Calculated properties

r2SCAN meta-GGA gives LaNiAl₂ (space group Cmcm, no. 63) a ρ(300 K) of 28.8 μΩ·cm.